At the LDA level, Cu5In2 (space group #66) (remark: doubtful: it includes the strain energy of another functional's geometry) shows an enthalpy of formation of 0.00 eV atom⁻¹.
According to MACE-MPA-0 (machine-learned potential), IrCo3CuAl3 (space group #99) has a V/N of 12.5 Å3/atom.
According to r2SCAN+rVV10, In2PBi (space group I-42d) (remark: doubtful: it includes the strain energy of another functional's geometry) has an enthalpy of formation of -0.15 eV atom⁻¹.
According to vdW-DF-cx, Hf2ZrCo3 (space group P4/mmm) (remark: doubtful: it includes the strain energy of another functional's geometry) has an enthalpy of formation of -0.38 eV atom⁻¹.
According to PBEsol, ordered Cs1.5Rb0.5KBi (space group #156) has a V/N of 50.4 Å3/atom.
At the PET-OMat-S (machine-learned potential) level, MnCo4Ga5 (space group #123) shows a V/N of 12.3 Å3/atom.
According to optPBE-vdW, RhNi6Au (space group #123) has a magnetic moment of 0.54 Bohr magnetons per atom.
At the HSE06 level, NiPbH6 (space group #166) shows a theoretical band gap Eg of 3.11 eV.